Calculated properties

Q: What does DFT (r2SCAN) give for an O atom (bonded to 3 In and 1 Ga; 2.75 Å from the defect) at an O vacancy (charge +2; the missing O was bonded to 2 In and 1 Ga; nearest metals In at 2.3 Å, In at 2.5 Å, Ga at 3.0 Å, In at 3.2 Å and Ga at 3.4 Å) in amorphous InGaZnO4 (remark: not checked against measurements; a learned potential made the glass; without the cell's charged background, about 0.2 eV higher per unit of positive charge; with the core hole its sign may differ)?
A: The O 1s binding energy shift without final-state effects, relative to the O average in the defect-free film is 1.38 eV and the initial-state contribution to the O 1s binding energy shift, referenced to the same atom with no defect present is 0.70 eV.